Simulation summary

SnSi$_{2}$O$_{6}$ [C2], -2.4% biaxial strain in the (001) plane by PBE -> mean electron effective mass 0.57 electron masses
low cristobalite (SiO$_{2}$), +2% uniaxial strain along [110] by PBEsol -> mean electron effective mass 0.55 electron masses [experiment: SiO2 (amorphous): electron mass = 0.5 m_e (film, tunnelling effective mass, thermally grown thin oxide, Fowler-Nordheim tunnelling)]
Cd$_{5}$PbS$_{2}$Se$_{4}$ [Cm], +1.5% uniaxial strain along [010] by r²SCAN -> mean electron effective mass 0.22 electron masses
Al$_{3}$BP$_{2}$As$_{2}$ [Pmm2] by revPBE+D3 -> mean electron effective mass 0.37 electron masses
ordered Mg$_{0.75}$Zn$_{0.25}$O [C2/m], -3.6% biaxial strain in the (001) plane, other dimensions held by vdW-DF-C09 -> mean electron effective mass 0.33 electron masses
chalcopyrite InAgS$_{2}$ [I$\bar{4}$2d] by PBE -> mean electron effective mass 0.08 electron masses
thortveitite-type Mg$_{2}$As$_{2}$O$_{7}$, -2% uniaxial strain along [100] by WC -> mean electron effective mass 0.39 electron masses
Zn$_{3}$PbSeSTe$_{2}$ [Cm] by PBE -> mean electron effective mass 0.29 electron masses
ZrGeSiO6 [P2], at 10 GPa by PBE -> mean electron effective mass 0.64 electron masses
InBAl2As4 [Pm], -1.6% uniaxial strain along [100] by rev-vdW-DF2 (remark: doubtful) -> mean electron effective mass 0.25 electron masses
AlScO$_{3}$ [R32], +0.75% biaxial strain in the (11-20) plane by PBEsol -> mean electron effective mass 1.73 electron masses
MoSnNa$_{2}$O$_{6}$ [R$\bar{3}$] by SCAN -> mean electron effective mass 0.96 electron masses